{"compound": "amorphous form of In2O3", "system": "O atom (neighbours In at 2.09 Å (which has 6 O), In at 2.16 Å (5 O), In at 2.19 Å (5 O), In at 2.26 Å (6 O)), defect-free, quenched sample 7, 1 eV broadening, energy scale calibrated to ZnO's measured peak", "method": "LAK with a full core hole on r2SCAN geometries", "remark": "such values missed their lab check; a learned potential made the glass", "oxygen K-edge XAS onset (0.25 Mb cross-section threshold) [eV]": 531.59, "center of gravity of the O K-edge absorption from 528 to 548 eV [eV]": 538.49, "oxygen K-edge absorption peak energy (1st of 2 peaks) [eV]": 533.4, "absorption peak position E_peak at the O K edge (peak 2 of 2) [eV]": 537.8}
{"compound": "amorphous ternary oxide containing gallium and zinc in a mole ratio of 2 to 1", "system": "Ga atom (bonded to 4 O; 3.06 Å from the defect) at an O vacancy holding one H (charge +1; as H on metal; the missing O was bonded to 2 Ga and 1 Zn; nearest metals Ga at 1.6 Å, Zn at 2.4 Å, Ga at 2.4 Å, Ga at 3.1 Å and Ga at 3.1 Å)", "method": "r2SCAN meta-GGA", "remark": "not checked against measurements; a learned potential made the glass; without the cell's charged background, about 0.2 eV higher per unit of positive charge; with the core hole its sign may differ", "initial-state ΔBE(Ga 1s) vs. the Ga mean in the defect-free film [eV]": 0.20, "Ga 1s BE shift (initial state only, same atom, defective minus pristine) [eV]": 0.12}
{"compound": "reaction Ru(cymene)(chd)* → Ru(cyclo[C(C(CH3)2)CHCHC(CH3)CHCH])(chd)* + H* on Ru(0001) precovered with 5.0 O per nm²", "system": "1.59 nm² cell, chd: 1,3-cyclohexadiene, cymene: p-cymene", "method": "harmonic transition-state theory on rev-vdW-DF2", "remark": "this method missed its lab check on clean surfaces' barriers; any barrier to entering the layer is left out; may be too fast, as any rise to the separated fragments isn't counted", "log₁₀ of the reaction probability per gas-surface collision at 300 °C, without blocking by the layer": 0.0}
{"compound": "amorphous form of InGaZnO4", "system": "O atom (bonded to 2 In and 1 Zn; 2.89 Å from the defect) at an O vacancy with one H 3.5 Å away (charge -1; as H on metal; the missing O was bonded to 3 In and 1 Ga; the metals nearest to the vacant site are In at 1.6 Å, In at 1.8 Å, In at 2.2 Å, Zn at 3.5 Å and Ga at 3.6 Å)", "method": "r2SCAN meta-GGA", "remark": "such values missed their lab check; a learned potential made the glass; metals trap two of the electrons, and in HSE06 such forms are almost never as stable as charge +1", "electric quadrupole coupling constant C_Q of the O-17 nucleus [MHz]": 5.07, "η (EFG)": 0.56}
{"compound": "fluorinated monoclinic HfO2(-111) with a surface F density of 18.3 × 10¹⁴ cm⁻²", "system": "C atom (bonded to 2 C and 2 Co) of intact adsorbed dicobalt hexacarbonyl tert-butylacetylene, coverage 0.76 per nm²", "method": "r2SCAN ΔSCF on r2SCAN+rVV10 geometries", "remark": "not checked against measurements; the surface is metastable, as it has a lower form; a bond of the surface opens; less sure, as electrons probably drifted into a level that the hole pulls down", "core-level C 1s binding-energy shift (relative to C bonded to 2 C and 2 Co in gaseous CCTBA) [eV]": 0.14, "final-state (screening) part of the C 1s shift (relative to C bonded to 2 C and 2 Co in gaseous CCTBA) [eV]": -0.74}
{"compound": "2H-aluminum nitride", "system": "B_Al-Vac_N, charge +2, spin 1/2, about Cs symmetry, nucleus: Al with 4 N at 1.88 to 1.98 Å, 3.09 Å from the atom with the most spin", "method": "r2SCAN on HSE06 geometries", "²⁷Al quadrupolar coupling constant [MHz]": 4.31, "Voronoi atomic spin population ρ [electrons]": 0.004}
{"compound": "H stripping from AlH(N(CH3)3)* to Al(N(CH3)3)* + H* on Ni2Al3(10-11) terminated by Al", "method": "harmonic transition-state theory on optB88-vdW//rev-vdW-DF2", "remark": "the same calculation in rev-vdW-DF2 missed its lab check on barriers", "log10 of the forward rate constant in s⁻¹ at 200 °C": 10.3, "log10 of the forward rate constant in s⁻¹ at 300 °C": 10.8, "log10 of the forward rate constant in s⁻¹ at 400 °C": 11.1, "log10 kb (s⁻¹ per site, unit coverages) at 300 °C": 7.7}
{"compound": "beta-gallium(III) oxide", "system": "Al_Ga-Vac_O, on the Ga site with 6 O neighbours at a mean 2.00 Å and the O site with 4 Ga neighbours at a mean 2.01 Å, net spin 0 μB at charge +2 and 1 μB at charge +1, in a metastable form at charge +1", "method": "r2SCAN meta-GGA", "remark": "one charge is never the lowest (negative U); it has rearranged away from the named sites; the pair isn't bound at some charges; the host also self-traps holes; such energies were too low in their lab check", "vertical photoluminescence energy for hole capture at charge +1 [eV]": 2.06}
{"compound": "4H-silicon carbide", "system": "Mg_Si-F_i, 4H polytype, charge +1, spin 1, on the quasi-cubic site of Si, about Cs symmetry, nucleus: Si with 4 C at 1.85 to 1.89 Å, 1.85 Å from the atom with the most spin, mean of 2 alike, the lower in isotropic coupling's size of 2 such", "method": "HSE06 hybrid DFT", "remark": "the isotropic part lacks core polarization", "eigenvalue of A(²⁹Si) closest to zero [MHz]": 13.6, "median-magnitude eigenvalue of A(²⁹Si) [MHz]": 14.1, "²⁹Si A-tensor eigenvalue of greatest magnitude [MHz]": 14.2}
{"compound": "dititanium nitride", "space_group": "No. 136", "system": "vanadium replacing titanium, rich limits set by the pure elements or spontaneous vacancies, ignoring other compounds", "method": "optB86b-vdW on r2SCAN geometries", "remark": "not checked against measurements", "solution energy of V under Ti-rich conditions, relative to bulk V [eV]": 0.65, "solution energy of V under N-rich conditions, relative to bulk V [eV]": -1.52}
{"compound": "antipolar orthorhombic Pbca HfO2 with cation fractions of 6.25% lanthanum and 6.25% tantalum", "system": "clamped to the polar phase's (001) plane at -2% biaxial strain, in its own lowest orientation, one quasi-random Hf28La2Ta2O64 cell", "method": "r2SCAN+rVV10", "cell volume normalised by the number of cation sites [Å³]": 33.49, "in-plane film stress, averaged over the two in-plane directions (tensile > 0) [GPa]": -0.1}
{"compound": "gas-phase silylation TaH3Cp2 + Si2H6 → TaH2(SiH3)Cp2 + SiH4", "method": "r2SCAN-D4//ωB97X-D3(BJ)", "remark": "not checked against measurements", "enthalpy change from reactants to products at 298 K [kJ/mol]": -33.1}